DFT results

ordered CuAl₀.₅Ga₀.₅Se₀.₅Te₁.₅ (space group No. 8) | MACE-MPA-0 (machine-learned potential) | bulk elastic modulus 47 GPa
ordered Al₁.₅In₀.₅O₃ (space group No. 8) | MACE-MPA-0 (machine-learned potential) | Hill shear modulus 75.02 GPa | Young's modulus (Voigt–Reuss–Hill average) 194.9 GPa | frequency of the highest optical mode at Γ in the computed cell 778.0 1/cm | enthalpy of mixing ΔH_mix from the C2/m end members In₂O₃ and Al₂O₃ 43.07 meV/atom | Poisson's ratio νH in the Hill approximation 0.299 | longitudinal sound speed in the polycrystalline material 7.663 km/s
YAuBi2 (space group P4/nmm) | PET-OMat-S (machine-learned potential) | lowest optical-branch frequency at the BZ center (negative for an imaginary mode) 31.63 1/cm
CuMoO4 (space group Cmcm), (110) surface, 4.8 Å film | r2SCAN | largest local magnetic moment (spin contribution) 0.675 μ_B
beta-mercuric sulfide, substitutional Rh on the Hg site, site fraction 1/16 | r2SCAN | energy of substitution 0.79 eV
La₂Pd₆Al(101̄0) surface (space group No. 164), t_film = 5.0 Å | HSE06 (remark: doubtful: it includes the strain energy of another functional's geometry) | E_surf 1.15 J/m²
Pd₂Ge(100) surface (space group No. 139), t_film = 13.9 Å | PBEsol | E_surf 1.29 J/m²
SnSTe (space group R3m), Ga substituting for Sn (3-fold site), 1 in 8 | AM05 | near-Fermi-level density of states (DOS, window half-width ≈ 0.4 eV) 0.348 states/eV per atom